Calculated properties

Formula  Space group  Case  Method  Remark  Result
wolframite-type gallium tantalate  -  W substituting for Ta  DD-RSH-CAM  -  transition level above valence band (+1/0) 4.21 eV; transition level below conduction band (+1/0) 2.14 eV; transition level above valence band (0/-1) 4.72 eV; transition level below conduction band (0/-1) 1.64 eV; transition level above valence band (-1/-2) 5.53 eV; transition level below conduction band (-1/-2) 0.82 eV
hafnium(IV) nitride  C2/m, #12  Nb substituting for Hf, site 4i at 0.23 0 0.73  HSE06  further charges may be stable  transition level above valence band (+1/0) 1.89 eV; transition level below conduction band (+1/0) 0.00 eV
andalusite (Al₂SiO₅)  -  B substituting for Si  r2SCAN with HSE06 band edges  -  transition level above valence band (0/-1) 2.24 eV; transition level below conduction band (0/-1) 4.59 eV
hexagonal lanthana  P3̄m1, #164  complex of Ge substituting for La and H in an interstitial position  HSE06  the host may rearrange around Ge_La–H_i(-2); some electrons of Ge_La–H_i(-3) may be the host's own; the host may rearrange around Ge_La–H_i(-3)  transition level above valence band (-2/-3) 5.25 eV; transition level below conduction band (-2/-3) 0.06 eV
Sr3CaO4  Cmmm  La on Ca's site  r2SCAN with HSE06 band edges  -  transition level above valence band (+1/0) 4.79 eV; transition level below conduction band (+1/0) 0.02 eV
MgAg₂GeS₄  I4̄, #82  H in an interstitial position  r2SCAN with HSE06 band edges  -  transition level above valence band (+1/-1) 1.82 eV; transition level below conduction band (+1/-1) 0.60 eV
K2Zr(BO3)2  R-3m  Al on Zr's site  HSE06  further charges may be stable  transition level above valence band (0/-1) 0.72 eV; transition level below conduction band (0/-1) 4.58 eV
barium dititanate  Pnma, #62  N substituting for O, site 4c at 0.33 0.25 0.07  HSE06  further charges may be stable  transition level above valence band (+3/+1) 1.71 eV; transition level below conduction band (+3/+1) 2.83 eV; transition level above valence band (+1/-1) 2.04 eV; transition level below conduction band (+1/-1) 2.49 eV
monoclinic HfO2  P21/c  N on O's site next to Y on Hf's site  PBE0  the host may rearrange around N_O–Y_Hf(+2); the host may rearrange around N_O–Y_Hf(+1)  transition level above valence band (+2/+1) 2.04 eV
Sm₂O₂CN₂  P3̄m1, #164  Zr substituting for Sm  HSE06  4f levels left out  transition level above valence band (+1/0) 4.45 eV; transition level below conduction band (+1/0) 0.60 eV; transition level above valence band (0/-1) 4.61 eV; transition level below conduction band (0/-1) 0.44 eV
Bi₄P₆Se₁₈  P1̄, #2  I substituting for Se, site 2i at 0.39 0.83 0.93  HSE06  -  transition level above valence band (+1/-1) 1.45 eV; transition level below conduction band (+1/-1) 0.59 eV
Ga₂MgSiN₄  I4̄2m, #121  Zn substituting for Ga  r2SCAN with HSE06 band edges  further charges may be stable  transition level above valence band (0/-1) 0.96 eV; transition level below conduction band (0/-1) 3.24 eV
MoWSe₄  P6̄m2, #187  Se antisite on the W site  r2SCAN+rVV10 with HSE06 band edges  further charges may be stable  transition level above valence band (0/-1) 0.88 eV; transition level below conduction band (0/-1) 0.54 eV
B-tantala  -  B substituting for Ta  HSE06  -  transition level above valence band (+4/+3) 0.44 eV; transition level below conduction band (+4/+3) 4.27 eV; transition level above valence band (+3/+2) 1.14 eV; transition level below conduction band (+3/+2) 3.56 eV; transition level above valence band (+2/+1) 1.20 eV; transition level below conduction band (+2/+1) 3.51 eV
Li₆NBr₃  Ibca, #73  C substituting for N, site 8a at 0 0 0  HSE06  -  transition level above valence band (+1/0) 1.22 eV; transition level below conduction band (+1/0) 2.26 eV; transition level above valence band (0/-1) 2.57 eV; transition level below conduction band (0/-1) 0.92 eV
aluminium selenide  Cc, #9  Al antisite on the Se site, site 4a at 0.15 0.25 0.89  HSE06  further charges may be stable  transition level above valence band (0/-1) 1.57 eV; transition level below conduction band (0/-1) 1.39 eV
AlGaN₂  P3m1, #156  N-site vacancy, site 1b at 1/3 2/3 0.87  DD-RSH-CAM  -  transition level above valence band (0/-1) 4.40 eV; transition level below conduction band (0/-1) 0.47 eV
aluminum nitride  -  N-site vacancy  HSE06  at or just beyond a band edge in HSE06  transition level above valence band (-2/-3) 5.86 eV; transition level below conduction band (-2/-3) -0.26 eV
InAl7N8  Cm  Mg on Al's site, site 2a at 0.09 0 0.67  HSE06  further charges may be stable  transition level above valence band (0/-1) 0.62 eV; transition level below conduction band (0/-1) 3.93 eV
strontium zinc oxide  Pnma, #62  Dy substituting for Sr  HSE06  4f levels left out  transition level above valence band (+1/0) 3.80 eV; transition level below conduction band (+1/0) 0.03 eV
Ir2S3  Pbcn  Br on S's site, site 8d at 0.15 0.11 0.39  r2SCAN with HSE06 band edges  further charges may be stable  transition level above valence band (+1/0) 1.67 eV; transition level below conduction band (+1/0) 0.11 eV
BaSi₆N₈  Imm2, #44  N-site vacancy, site 4c at 0.22 0 0.54  r2SCAN with HSE06 band edges  -  transition level above valence band (-1/-2) 4.24 eV; transition level below conduction band (-1/-2) 0.28 eV
Al₃BC₃  P6₃cm, #185  C self-interstitial  r2SCAN with HSE06 band edges  -  transition level above valence band (+2/+1) 0.48 eV; transition level below conduction band (+2/+1) 2.09 eV; transition level above valence band (+1/-2) 1.28 eV; transition level below conduction band (+1/-2) 1.29 eV
double perovskite calcium magnesium tungstate  -  W-site vacancy  HSE06  further charges may be stable  transition level above valence band (+4/+3) 0.85 eV; transition level below conduction band (+4/+3) 3.99 eV; transition level above valence band (+3/+2) 0.97 eV; transition level below conduction band (+3/+2) 3.88 eV; transition level above valence band (+2/0) 2.33 eV; transition level below conduction band (+2/0) 2.52 eV
InBi₃O₆  R3̄, #148  Sn substituting for Bi  DD-RSH-CAM  -  transition level above valence band (+1/-1) 2.67 eV; transition level below conduction band (+1/-1) 1.33 eV
CaAl2SiO6  Cc  N on O's site, site 4a at 0.4 0.09 0.63  r2SCAN with HSE06 band edges  -  transition level above valence band (+2/+1) 0.91 eV; transition level below conduction band (+2/+1) 5.73 eV; transition level above valence band (+1/0) 1.79 eV; transition level below conduction band (+1/0) 4.85 eV; transition level above valence band (0/-1) 2.21 eV; transition level below conduction band (0/-1) 4.44 eV
KAsF6  R-3m  Sr on K's site  HSE06  -  transition level above valence band (+1/-1) 6.17 eV; transition level below conduction band (+1/-1) 1.79 eV
Ag₃LaP₂S₈  C2/c, #15  Mg substituting for La  HSE06  -  transition level above valence band (0/-1) 0.50 eV; transition level below conduction band (0/-1) 2.54 eV
zinc gallium selenide  P4̄2m, #111  Se self-interstitial  HSE06  -  transition level above valence band (+2/0) 0.61 eV; transition level below conduction band (+2/0) 1.56 eV
alpha-aluminum oxide  -  complex of C substituting for Al and an Al-site vacancy  r2SCAN  C_Al–v_Al(-3) may not be converged; C_Al–v_Al(-4) may not be converged  transition level above valence band (-3/-4) 5.59 eV
ZrSi₂O₆  C2/c, #15  O self-interstitial  HSE06  -  transition level above valence band (+1/0) 1.55 eV; transition level below conduction band (+1/0) 5.23 eV; transition level above valence band (0/-1) 3.50 eV; transition level below conduction band (0/-1) 3.28 eV; transition level above valence band (-1/-2) 3.67 eV; transition level below conduction band (-1/-2) 3.12 eV
platinum(IV) sulfide  R3̄m, #166  P substituting for S  r2SCAN+rVV10 with HSE06 band edges  -  transition level above valence band (0/-1) 0.96 eV; transition level below conduction band (0/-1) 0.80 eV